Simulation summary

GeSbTe (#52), freestanding sheet, thickness of 2 layers by r²SCAN => electron affinity χ 3.9 eV
CaBe2N2(100) (#140), film thickness 11.1 Å by HSE06 => electron affinity χ 2.6 eV
Rh2Co5RuNi4 (Cm) by r²SCAN => total magnetic moment per atom 1.3 Bohr magnetons per atom
RbCrF6 (R-3), (11-20) surface, 7.5 Å film by BLYP => surface energy σ 0.1 J m-2
InCrS3, P_S (next to 1 Cr and 2 In) in a sheet, 1 in every 12 substituted by PBEsol => net magnetic moment of the simulation cell (spin only) 11 μB, highest spin magnetic moment among all atomic sites 2.705 μB
LaAuS2(10-10) (#166), film thickness 7.7 Å by HSE06 => E_vac − E_VBM 4.7 eV
KTlS(100) (#11), film thickness 16.7 Å by vdW-DF3-opt1 (remark: doubtful: it includes the strain energy of another functional's geometry) => surface energy σ 0.3 J m-2
Ti4MoN4 (I4/m), (101) surface, 10.7 Å film by WC => work function 2.5 eV
Pd8Si2P (#12) by r²SCAN => a 14.68 Å, b-axis length 4.021 Å, unit-cell edge length c 5.597 Å, density 9.873 g/cm³, ⟨dNN⟩ 2.390 Å, β (conventional cell) 107.1 degrees
VTa3NbC5 (#160), neutral antisite vanadium on the Nb sublattice, calculated in a cell of 40 atoms by r²SCAN => D(E) averaged from about 0.4 eV below to about 0.4 eV above EF 0.376 states/eV per atom
Sc4Sb3AsO12 (R3m) by HSE06 => electron effective mass m* 0.66 m_0
Ni5O8 (#166) by PBEsol (remark: doubtful) => a 5.632 Å, unit-cell edge length c 14.10 Å
Y3ScO6 (#148), Au_Sc (site 1 of 2), 1 in every 4 substituted by DD-PBE0 => theoretical E_LUMO − E_HOMO 3.265 eV, net magnetic moment of the simulation cell (spin only) 2 μB, highest spin magnetic moment among all atomic sites 0.947 μB
Y4PtIn3, slab cut parallel to the (110) plane, ca. 10 Å thick, in the ordered crystal's own setting by HSE06 => theoretical band gap 0.0 eV
Ba3Sr(001) (#63), film thickness 6.8 Å by r²SCAN => surface energy σ 0.3 J m-2
Ru2PtCuAl2 (#65) by r²SCAN => D(E) averaged from about 0.4 eV below to about 0.4 eV above EF 0.747 states/eV per atom
Pd3Au (#139), neutral Au_Pd (site 1 of 2), Au-rich limit, 32-atom supercell by HSE06 (remark: doubtful: it includes the strain energy of another functional's geometry) => E_f -0.3 eV
Zr4TiC5 (#139) by r²SCAN => D(E) averaged from about 0.2 eV below to about 0.2 eV above EF 0.127 states/eV per atom
Sr3SiCl2 (C2/m), Te substituting for Cl, 1 in 10 by LDA (remark: doubtful: it includes the strain energy of another functional's geometry) => energy of substitution 1.0 eV
ScCu2O4 (I41/a), neutral O vacancy, 28-atom cell, from the pure elements by MACE-MPA-0 (machine-learned potential) => E_f 1.9 eV
Mg2Al3B10 (#191), Ga_Al (site 1 of 2), Ga doping level: 16.7% by r²SCAN => a 3.029 Å, unit-cell edge length c 16.74 Å, ⟨d⟩ from the doped site to its 12 NNs 2.414 Å, volume change per atom 0.881 %
GaAl7As8 (Pmm2) by r²SCAN => hole conductivity effective mass (directional harmonic mean) 0.247 m_0
Ti4CoZn3 (#123), neutral v_Ti (next to 4 Co, 6 Ti and 4 Zn), calculated in a cell of 32 atoms by r²SCAN (remark: doubtful: a missing or small moment may come from starting with too little spin, or none) => D(E) averaged from about 0.4 eV below to about 0.4 eV above EF 0.865 states/eV per atom
Cs2BeO2 (#12) by PBEsol => theoretical direct gap Eg,dir 2.708 eV
VNbO4(001) (#88), film thickness 7.6 Å by WC => highest spin magnetic moment among all atomic sites 1.756 μB
CsAu2As (#63) by r²SCAN => hole conductivity effective mass (directional harmonic mean) 0.601 m_0
Ni5Ga4Al (#123) by PBEsol => compression modulus 176 GPa
Ba2Cu4SnGe3 (P-4m2), neutral Ba vacancy, 30-atom cell, from the pure elements by vdW-DF-cx (remark: doubtful: it includes the strain energy of another functional's geometry) => E_f 4.5 eV
CrPt5As (#123), Al_Pt (12-fold site), 1 in every 20 substituted by SOGGA => D(E) averaged from about 0.4 eV below to about 0.4 eV above EF 0.756 states/eV per atom, spin polarization near the Fermi level 59.25 %, net magnetic moment of the simulation cell (spin only) 13.27 μB, highest spin magnetic moment among all atomic sites 2.872 μB
La3Sb (#221) by PBEsol => D(E) averaged from about 0.2 eV below to about 0.2 eV above EF 1.166 states/eV per atom, Fermi velocity averaged over the Fermi surface 4.148 10⁵ m/s
SnF3 (Fm-3m), (001) surface, 8.7 Å film by HSE06 => ⟨dNN⟩ 1.991 Å, film thickness t from the outermost nuclear positions 7.741 Å, minimum distance between any two atoms 1.901 Å
ZrNiGe(100) (#62), film thickness 6.5 Å by r²SCAN => surface energy σ 2.2 J m-2